First-principles data

amorphous indium gallium zinc oxide with an atomic ratio of In:Ga:Zn = 3:1:2, In atom (neighbours O at 2.08, 2.09, 2.09, 2.19 and 2.26 Å; nearest metal In at 3.14 Å; 4.9 Å from the defect) at an O vacancy (charge +1; the missing O was bonded to 2 In and 1 Ga; nearest metals Ga at 1.7 Å, In at 2.1 Å, In at 2.4 Å, Ga at 3.4 Å and Zn at 3.5 Å) by LAK on r²SCAN geometries (remark: not checked against measurements; a learned potential made the glass; the isotropic part lacks core polarization; this form is never the stable one in HSE06) → isotropic ¹¹⁵In hyperfine coupling 118 MHz, principal ¹¹⁵In hyperfine value (smallest in size) 114 MHz, principal ¹¹⁵In hyperfine value (middle in size) 114 MHz, principal ¹¹⁵In hyperfine value (largest in size) 128 MHz
the gas-phase dissociative ionization e⁻ + WO(OMe) → WO + OCH3⁺ (rearranged) + 2 e⁻ by B2GP-PLYP-D3(BJ)//ωB97X-D3(BJ) (remark: not checked against measurements; a ground state's spin is unsure) → thermochemical threshold energy at 0 K 11.61 eV
alpha-quartz SiO2 in P3221, interstitial O next to interstitial O, charge -2, C1 symmetry, local vibrational mode: the only one found about its light atoms, shared by the defect's O and O, in a phonon gap by r2SCAN meta-GGA (remark: its lab check passed, but had no case like this; further local modes may be missing) → harmonic wavenumber 927 cm-1
the gas-phase dissociative electron attachment e⁻ + MoCl3(OMe) → MoCl3⁻ + OCH3 by r²SCAN-D4//ωB97X-D3(BJ) (remark: not checked against measurements) → thermochemical threshold energy at 0 K 1.01 eV